DFT results

Calculations on BiFe2O7Sb2 (P21) with PBE+U yield a largest spin moment on one atom of 4.250 μB.